Computed values

Calculations on orthorhombic Na2GeO3 (space group Cmc2_1) (at 20 GPa) with DFT (r2SCAN) yield a harmonic average of the effective mass of holes over crystal directions of 1.173 m_e.